Computed values

* L12 Pt3In (#221), Nb replacing In, sublattice concentration 1/8: HSE06 hybrid DFT density of states within about 0.4 eV of the Fermi level 0.489 states/eV per atom
* Sr2Ir2GaGe (#99): SCAN density of states within about 0.4 eV of the Fermi level 0.451 states/eV per atom